Computed values

* LiMgAg2Au3 [C2]: PBEsol bulk elastic modulus 92 GPa